First-principles data

r2SCAN meta-GGA gives IrCo2Ti6 in Immm a minimum titanium–cobalt bond distance d_min of 2.31 angstrom and a minimum titanium–iridium bond distance d_min of 2.56 angstrom.